Q: What does LAK on r2SCAN geometries give for an O atom (bonded to 2 In and 2 Zn; 3.92 Å from the defect) at an O vacancy holding two H (charge +2; as one H on metal and a hydroxyl; the missing O was bonded to 2 In and 2 Zn; nearest metals Zn at 1.9 Å, In at 2.4 Å, Zn at 2.7 Å, In at 2.7 Å and Zn at 3.1 Å) in amorphous In-Zn oxide (In:Zn = 1:2) (remark: such values missed their lab check; a learned potential made the glass)?
A: The quadrupole coupling C_Q of ¹⁷O is 0.89 MHz.

Task: estimate the LAK on r2SCAN geometries result for an O atom (bonded to 2 In and 1 Zn; to 2 In and 2 Zn without the defect; 3.99 Å from the defect) at an O vacancy (charge +2; the missing O was bonded to 3 In and 1 Zn; nearest metals In at 2.3 Å, In at 2.3 Å, In at 2.6 Å, Zn at 2.7 Å and In at 3.3 Å) in amorphous In-Zn oxide (In:Zn = 2:1) (remark: such values missed their lab check; a learned potential made the glass; includes a lasting rearrangement of the glass).
Answer: quadrupole coupling C_Q of ¹⁷O 4.84 MHz

Q: What does r2SCAN give for an O atom (bonded to 2 In and 1 Ga; 3.52 Å from the defect) at interstitial H (charge -1; as H on metal; nearest metals Ga at 1.6 Å, Zn at 2.6 Å, Ga at 2.8 Å, Zn at 2.9 Å and In at 3.0 Å) in amorphous In-Ga-Zn oxide (In:Ga:Zn = 1:2:1) (remark: such values missed their lab check; a learned potential made the glass; usually not the lowest form at this charge; includes a lasting rearrangement of the glass)?
A: The quadrupole coupling C_Q of ¹⁷O is 4.91 MHz and the field-gradient asymmetry η is 0.72.

Q: What does LAK on r2SCAN geometries give for an O atom (bonded to 2 Ga and 1 Zn; 3.30 Å from the defect) at an O vacancy holding two H (charge 0; as two H on metals; the missing O was bonded to 3 Ga; nearest metals Ga at 1.7 Å, Ga at 1.9 Å, Ga at 2.1 Å, Zn at 2.9 Å and Ga at 3.0 Å) in a-Ga-Zn-O (cation ratio Ga:Zn = 5:1) (remark: such values missed their lab check; a learned potential made the glass)?
A: The quadrupole coupling C_Q of ¹⁷O is 4.27 MHz.

Task: estimate the HSE06 on r2SCAN geometries result for an O atom (bonded to 2 Ga and 1 Zn; 3.94 Å from the defect) at interstitial H (charge -1; as H on metal; nearest metals Ga at 1.6 Å, Ga at 3.3 Å, Ga at 3.4 Å, Ga at 3.5 Å and Ga at 3.5 Å) in a-Ga-Zn-O (cation ratio Ga:Zn = 2:1) (remark: such values missed their lab check; a learned potential made the glass; usually not the lowest form at this charge).
Answer: quadrupole coupling C_Q of ¹⁷O 5.93 MHz

Task: estimate the r2SCAN with semicore states result for an O atom (bonded to 2 Ga at 1.83 to 1.89 Å) in amorphous-phase Ga2O3 (pristine, quenched model 5) (remark: such values missed their lab check; a learned potential made the glass; the sign means little, as η is near 1).
Answer: quadrupole coupling C_Q of ¹⁷O -4.85 MHz

Task: estimate the LAK on r2SCAN geometries result for an O atom (bonded to 2 In, 1 Ga and 1 Zn; 2.63 Å from the defect) at interstitial H (charge +1; as a hydroxyl; nearest metals Ga at 2.4 Å, In at 2.5 Å, In at 2.5 Å, Zn at 2.7 Å and Ga at 2.9 Å) in amorphous In-Ga-Zn-O (In:Ga:Zn = 1:3:2) (remark: such values missed their lab check; a learned potential made the glass).
Answer: quadrupole coupling C_Q of ¹⁷O -2.60 MHz

Task: estimate the r2SCAN with semicore states result for an O atom (bonded to 2 In and 1 Ga at 1.97 to 2.14 Å) in a-In-Ga-O (cation ratio In:Ga = 2:1) (pristine, quenched model 3) (remark: such values missed their lab check; a learned potential made the glass).
Answer: quadrupole coupling C_Q of ¹⁷O 4.13 MHz

Q: What does LAK on r2SCAN geometries give for an O atom (bonded to 2 Ga and 1 Zn; 3.80 Å from the defect) at an O vacancy holding one H (charge -1; as H on metal; the missing O was bonded to 1 In, 1 Ga and 2 Zn; nearest metals Zn at 1.9 Å, Zn at 2.0 Å, Ga at 2.0 Å, In at 2.2 Å and Zn at 2.8 Å) in amorphous In-Ga-Zn-O (In:Ga:Zn = 1:3:6) (remark: such values missed their lab check; a learned potential made the glass; it may ionize in a larger cell; metals trap two of the electrons, and in HSE06 such forms are almost never as stable as charge +1)?
A: The quadrupole coupling C_Q of ¹⁷O is 4.54 MHz.

Q: What does r2SCAN give for an O atom (bonded to 1 In, 1 Ga and 2 Zn; 3.24 Å from the defect) at an O vacancy holding one H (charge -1; as H on metal; the missing O was bonded to 1 In, 1 Ga and 2 Zn; nearest metals Ga at 1.5 Å, Zn at 1.9 Å, In at 2.0 Å, Zn at 2.7 Å and Zn at 2.8 Å) in amorphous In-Ga-Zn-O (In:Ga:Zn = 5:1:6) (remark: such values missed their lab check; a learned potential made the glass; it may ionize in a larger cell; metals trap two of the electrons, and in HSE06 such forms are almost never as stable as charge +1)?
A: The quadrupole coupling C_Q of ¹⁷O is -3.43 MHz and the field-gradient asymmetry η is 0.66.

Q: What does HSE06 on r2SCAN geometries give for an O atom (bonded to 1 In, 2 Ga and 1 Zn; 3.74 Å from the defect) at interstitial H (charge +1; as a hydroxyl; nearest metals Ga at 2.5 Å, In at 2.6 Å, In at 2.6 Å, In at 2.8 Å and Zn at 3.2 Å) in amorphous In-Ga-Zn oxide (In:Ga:Zn = 2:3:1) (remark: such values missed their lab check; a learned potential made the glass; includes a lasting rearrangement of the glass)?
A: The quadrupole coupling C_Q of ¹⁷O is -1.39 MHz.

Q: What does LAK on r2SCAN geometries give for an O atom (bonded to 1 In and 2 Ga at 1.84 to 2.14 Å) in amorphous In-Ga oxide (In:Ga = 1:5) (defect-free, quenched sample 8) (remark: such values missed their lab check; a learned potential made the glass)?
A: The quadrupole coupling C_Q of ¹⁷O is 5.04 MHz.

Q: What does r2SCAN with semicore states give for an O atom (bonded to 1 In and 2 Ga at 1.87 to 2.18 Å) in a-In-Ga-O (cation ratio In:Ga = 1:2) (pristine, quenched model 5) (remark: such values missed their lab check; a learned potential made the glass)?
A: The quadrupole coupling C_Q of ¹⁷O is 4.91 MHz.

Task: estimate the HSE06 on r2SCAN geometries result for an O atom (bonded to 3 In and 1 Zn; 2.80 Å from the defect) at an O vacancy holding two H (charge 0; as two H on metals; the missing O was bonded to 2 In, 1 Ga and 1 Zn; nearest metals Zn at 1.7 Å, Ga at 2.0 Å, In at 2.8 Å, In at 2.8 Å and In at 3.2 Å) in amorphous In-Ga-Zn-O (In:Ga:Zn = 3:2:1) (remark: such values missed their lab check; a learned potential made the glass; includes a lasting rearrangement of the glass; the sign means little, as η is near 1).
Answer: quadrupole coupling C_Q of ¹⁷O -1.97 MHz

Task: estimate the HSE06 on r2SCAN geometries result for an O atom (bonded to 3 Ga; 3.72 Å from the defect) at interstitial H (charge -1; as a hydroxyl; nearest metals Zn at 2.3 Å, Ga at 2.3 Å, In at 2.5 Å, Ga at 2.8 Å and Ga at 3.0 Å) in amorphous In-Ga-Zn-O (In:Ga:Zn = 1:4:1) (remark: such values missed their lab check; a learned potential made the glass; metals trap two of the electrons, and in HSE06 such forms are almost never as stable as charge +1).
Answer: quadrupole coupling C_Q of ¹⁷O 4.35 MHz

Task: estimate the r2SCAN with semicore states result for an O atom (bonded to 2 In and 1 Zn at 1.98 to 2.12 Å) in amorphous In-Ga-Zn-O (In:Ga:Zn = 2:1:3) (pristine, quenched model 3) (remark: such values missed their lab check; a learned potential made the glass).
Answer: quadrupole coupling C_Q of ¹⁷O 4.91 MHz

Q: What does r2SCAN with semicore states give for an O atom (bonded to 4 Zn at 1.93 to 2.22 Å) in a-Ga-Zn-O (cation ratio Ga:Zn = 1:5) (pristine, quenched model 5) (remark: such values missed their lab check; a learned potential made the glass)?
A: The quadrupole coupling C_Q of ¹⁷O is -2.56 MHz.

Task: estimate the r2SCAN with semicore states result for an O atom (bonded to 3 In and 1 Ga at 1.84 to 2.36 Å) in amorphous In-Ga-Zn-O (In:Ga:Zn = 2:1:1) (pristine, quenched model 8) (remark: such values missed their lab check; a learned potential made the glass).
Answer: quadrupole coupling C_Q of ¹⁷O -2.06 MHz

Q: What does LAK on r2SCAN geometries give for an O atom (bonded to 3 In; to 4 In without the defect; 3.61 Å from the defect) at an O vacancy with one H 2.0 Å away (charge -1; as H on metal; the missing O was bonded to 3 In; the metals nearest to the vacant site are In at 1.7 Å, In at 1.7 Å, In at 2.2 Å, Ga at 3.6 Å and Ga at 3.6 Å) in amorphous In-Ga-Zn-O (In:Ga:Zn = 3:1:2) (remark: such values missed their lab check; a learned potential made the glass; metals trap two of the electrons, and in HSE06 such forms are almost never as stable as charge +1)?
A: The quadrupole coupling C_Q of ¹⁷O is 3.02 MHz.

Q: What does r2SCAN give for an O atom (bonded to 3 In; 2.44 Å from the defect) at interstitial H (charge -1; as H on metal; nearest metals Zn at 1.6 Å, In at 1.9 Å, In at 2.3 Å, Zn at 3.0 Å and Zn at 3.5 Å) in amorphous In-Ga-Zn-O (In:Ga:Zn = 3:1:1) (remark: such values missed their lab check; a learned potential made the glass; usually not the lowest form at this charge)?
A: The quadrupole coupling C_Q of ¹⁷O is 3.67 MHz and the field-gradient asymmetry η is 0.29.

Q: What does LAK on r2SCAN geometries give for an O atom (bonded to 2 In and 1 Ga; 3.70 Å from the defect) at an O vacancy holding one H (charge +1; as H on metal; the missing O was bonded to 1 In, 1 Ga and 1 Zn; nearest metals Ga at 1.7 Å, In at 2.3 Å, Zn at 2.4 Å, In at 3.3 Å and Zn at 3.3 Å) in amorphous In-Ga-Zn-O (In:Ga:Zn = 2:1:2) (remark: such values missed their lab check; a learned potential made the glass)?
A: The quadrupole coupling C_Q of ¹⁷O is 4.73 MHz.

Q: What does LAK on r2SCAN geometries give for an O atom (bonded to 1 In and 3 Zn; 3.79 Å from the defect) at interstitial H (charge -1; as a hydroxyl; nearest metals Zn at 2.4 Å, In at 2.5 Å, Zn at 2.7 Å, In at 2.8 Å and In at 3.0 Å) in amorphous In-Ga-Zn-O (In:Ga:Zn = 4:1:1) (remark: such values missed their lab check; a learned potential made the glass; it may ionize in a larger cell; metals trap two of the electrons, and in HSE06 such forms are almost never as stable as charge +1)?
A: The quadrupole coupling C_Q of ¹⁷O is 2.97 MHz.

Task: estimate the HSE06 on r2SCAN geometries result for an O atom (bonded to 1 In and 2 Ga; 3.96 Å from the defect) at an O vacancy holding two H (charge 0; as two H on metals; the missing O was bonded to 2 In and 1 Ga; nearest metals Ga at 1.7 Å, In at 2.2 Å, In at 2.2 Å, In at 3.6 Å and Ga at 3.7 Å) in amorphous In-Ga oxide (In:Ga = 1:1) (remark: such values missed their lab check; a learned potential made the glass).
Answer: quadrupole coupling C_Q of ¹⁷O 5.32 MHz

Task: estimate the HSE06 on r2SCAN geometries result for an O atom (bonded to 2 Ga and 2 Zn; to 1 Ga and 2 Zn without the defect; 2.93 Å from the defect) at an O vacancy (charge 0; the missing O was bonded to 3 Ga; nearest metals Ga at 1.6 Å, Ga at 1.7 Å, Ga at 2.4 Å, Zn at 3.0 Å and Zn at 3.4 Å) in a-Ga-Zn-O (cation ratio Ga:Zn = 1:1) (remark: such values missed their lab check; a learned potential made the glass).
Answer: quadrupole coupling C_Q of ¹⁷O -2.05 MHz